crystal & space group & system & functional & remark & net magnetic moment μ [μB/atom] \\
\hline
Co₂Ni₃PdRu₂ & Pmm2 & - & r2SCAN & - & 1.23 \\
Co₆NbW & P6̄m2 & in the ferromagnetic phase & LDA & doubtful: the smearing may have much effect on the result & 0.00 \\
Fe₆Ge₃LuSi₃ & P6̄m2 & - & LDA (VWN) & - & 0.47 \\
Co₂FeNi & P4/mmm & - & r2SCAN & - & 1.76 \\